DFT results

rhombohedral RhTe8 (No. 148) by r2SCAN+rVV10 → energy of formation 0.02 eV/atom
trigonal CrNiSe2 (No. 164) by r²SCAN → energy of formation -0.53 eV/atom
orthorhombic CsGaTe3Zn (No. 20) by r²SCAN → energy of formation -0.72 eV/atom
rhombohedral As8La9Ni2 (No. 166) by r²SCAN → energy of formation -1.56 eV/atom
cubic Li3O4V (No. 215) by r2SCAN+U → energy of formation -2.48 eV/atom
tetragonal AsMn4NaSe3 (No. 99) by r2SCAN+rVV10 → energy of formation -0.77 eV/atom
NiPS3 (C2/m) by r2SCAN+rVV10 → energy of formation -0.43 eV/atom
rhombohedral AgNbO3 (No. 161) by r2SCANh → energy of formation -2.10 eV/atom
hexagonal LaLiSi (No. 194) by r²SCAN → energy of formation -0.60 eV/atom
orthorhombic ClFHNa (No. 46) by r²SCAN → energy of formation -1.82 eV/atom
monoclinic Al2CrLi3O6 (No. 12) by r²SCAN → energy of formation -2.78 eV/atom
monoclinic CoCrLa2O6 (No. 14) by r²SCAN → energy of formation -2.87 eV/atom
monoclinic Ca2Ge2Sc3Si2 (No. 14) by GGA-PBE → energy of formation -0.74 eV/atom
orthorhombic Cl3KPb (No. 62) by r2SCAN+rVV10 → energy of formation -1.80 eV/atom
Gd2O3 (Pnma) by r²SCAN → energy of formation -3.62 eV/atom; vs lab value: Gd2O3 (Ia-3): formation enthalpy -1819.6 kJ/mol (298.15 K)
rhombohedral NiO6Pb2Te (No. 148) by r2SCAN+U → energy of formation -1.29 eV/atom